{"formula": "Pd5Au", "sg": "P4/mmm", "xc": "EAM (force field)", "softest optical mode frequency at q = 0 (negative if unstable) [cm⁻¹]": 56.23}
{"formula": "ordered Sr0.5Ca0.5NiAl3", "sg": "Amm2, orthorhombic", "xc": "r2SCAN+rVV10", "mean atomic volume [Å³/atom]": 18.9}
{"formula": "Mg2BeS2Te", "sg": "Cmc21", "xc": "DFT-r2SCAN", "remark": "doubtful", "CBM effective mass [m0]": 0.45}
{"formula": "ordered AgBSTe0.5Se0.5", "sg": "C2, monoclinic", "xc": "MACE-MPA-0 (machine-learned potential)", "remark": "doubtful: it relaxed to a cell whose proportions differ from the given one's by over 8%", "E_form [eV atom⁻¹]": -0.06}
{"formula": "InMnVF6", "sg": "P312", "case": "-3.6% uniaxial strain along [11-20], other dimensions held", "xc": "PBEsol+U", "maximum site-projected spin moment [μB]": 4.669}
{"formula": "ordered ZrI2.5Br0.5", "sg": "Amm2, orthorhombic", "xc": "r2SCAN+D3(BJ)-ATM", "E_form [eV atom⁻¹]": -1.46}
{"formula": "Se", "sg": "C2221, orthorhombic", "xc": "TASK", "CBM effective mass [m0]": 0.74}
{"formula": "SrAuO2", "sg": "C2/m", "case": "-1% uniaxial strain along [010]", "xc": "r2SCAN0", "theoretical lowest direct band-gap energy E_dir [eV]": 4.046}
{"formula": "In2Al6As6BiSb", "sg": "Cm, monoclinic", "case": "strained +1.5% in shear between [100] and [010]", "xc": "DFT-r2SCAN", "strain energy [meV/atom]": 0.529, "shear stress σs [GPa]": 0.432}
{"formula": "Zr2Ti4GeAs2", "sg": "Amm2", "case": "at 3 GPa", "xc": "DFT-r2SCAN", "mean atomic volume [Å³/atom]": 17.4}
{"formula": "Al5P2AsSb2", "sg": "Imm2", "xc": "DFT-HSE06", "theoretical bandgap [eV]": 1.51}
{"formula": "Fe2CdO4", "sg": "Imma, orthorhombic", "xc": "DFT-PBEsol", "net magnetization [μ_B/atom]": 0.00}